DFT-r2SCAN run on amorphous InGaZnO4 (cooled at 3 K/ps), O atom (bonded to 1 In, 1 Ga and 1 Zn; 3.27 Å from the defect) (the lower in coupling of 2 such) at an O vacancy (charge 0; the missing O was bonded to 1 In, 1 Ga and 2 Zn; nearest metals Zn at 1.4 Å, Zn at 1.7 Å, In at 2.3 Å, Ga at 2.7 Å and Ga at 3.1 Å) (remark: such values missed their lab check; a learned potential made the glass; includes a lasting rearrangement of the glass) finished: ¹⁷O quadrupole coupling constant (C_Q) = 3.15 MHz, asymmetry parameter η of the electric field gradient tensor = 0.26